First-principles data

We ran HSE06+D3 on α-WCl6 (3 GPa) and found that its theoretical min. direct gap is 2.456 eV and its orientationally averaged effective hole mass (harmonic average) is 0.863 m₀.
When Sc4TeSe5 (space group C2) (+3.6% uniaxial strain along [100]) is calculated with DD-RSH-CAM, the theoretical energy band gap is 1.82 eV.
We ran DFT-r2SCAN on rubidium silver iodide (RbAg3I6) (space group Cmmm) and found that its V/N is 37.9 Å³ per atom.
We ran HSEsol on niobium sulfide (NbS) (space group P-6m2) (biaxially strained by -1% in the (10-10) plane) and found that its mean density of states in a window of roughly ±0.2 eV centred on E_F is 0.481 states/eV per atom, its Fermi velocity averaged over the Fermi surface is 7.075 10⁵ m/s, its E(ε) − E(0) is 3.721 meV per atom and its average of the two in-plane principal stresses (tension taken as positive) is -4.119 GPa.
When ZnCu2GeSTe3 (space group Amm2) (3 GPa) is calculated with WC, the V/N is 24.0 Å³ per atom.
We ran MACE-MPA-0 (machine-learned potential) on intermetallic Fe3Pt2Pd3 (space group P-4m2) (biaxially strained by +1.5% in the (001) plane) and found that its V/N is 14.6 Å³ per atom.
We ran TM on Mg4Sb2N (space group I4/mmm) and found that its formation energy from the elements is -0.51 eV per atom.
When nickel platinum silicide (NiPt3Si8) (space group Pm-3m) (biaxially strained by +2.4% in the (110) plane) is calculated with DFT-r2SCAN (remark: doubtful), the E(ε) − E(0) is 8.379 meV per atom.